Computed values

r²SCAN+rVV10 with HSE06 band edges predicts that the ZnAl$_{2}$O$_{4}$(001)–Rh(111) interface has a Schottky barrier height for electrons of 2.90 eV.
r²SCAN+rVV10 with HSE06 band edges predicts that the Mg-terminated KMgF$_{3}$(001)–Ir(111) interface has a Schottky barrier height for electrons of 5.26 eV.
HSE gives C in place of N at the interface of Pt(001) on GaN(0001) (1.42×10¹⁴ per cm²) (remark: the cell has a built-in field; an idealized interface; the same calculation in r2SCAN failed its lab check on Si and Ge) a Φ$_{Bn}$ of 2.01 eV and a φ$_{B}$,p of 1.19 eV.
r²SCAN with HSE06 band edges predicts that a La$_{2}$Sb contact on AlGaN$_{2}$(10$\bar{1}$0) (remark: this method failed its lab check) has a Schottky barrier height for electrons of 1.41 eV and a Schottky barrier height for holes of 2.77 eV.